Computed values

r2SCAN+rVV10//rev-vdW-DF2 run on Mo(PhEt) adsorbed on Mo(110), PhEt: ethylbenzene (remark: the same calculation in rev-vdW-DF2 missed its lab check) finished: formation energy referenced to solid Mo and gas-phase CH4 and H2 = 6.78 eV
r2SCAN+rVV10//rev-vdW-DF2 run on C adatom on Ru(10-15) precovered with 14.8 O atoms per nm², in-plane cell area 1.35 nm² (remark: the same calculation in rev-vdW-DF2 missed its lab check on clean surfaces; the surface itself rearranges; the layer rearranges into a higher form than its reference, and a lower one may exist; the search may have missed a lower arrangement of the layer) finished: ΔE_form (ref. CH4(g) and H2(g)) = 2.34 eV, E_ads − E_ads(clean surface), positive if weaker = 1.25 eV
HISS run on interstitial Cl in amorphous InGaZnO4, at a site where it rests at charge -1 as a chloride ion, with Cl bonded to In at 2.50 Å, Ga at 2.58 Å, Ga at 2.68 Å, Fermi level at the conduction band minimum, against ½Cl2 (remark: a learned potential made the glass; not checked against measurements; one site in one model; includes a lasting rearrangement of the glass) finished: formation energy of the defect in the -1 charge state = -1.23 eV
optB88-vdW//rev-vdW-DF2 run on AlH3F adsorbed on Rh(111) (remark: the same calculation in rev-vdW-DF2 missed its lab check) finished: formation energy referenced to solid Al and gas-phase HF and H2 = -4.51 eV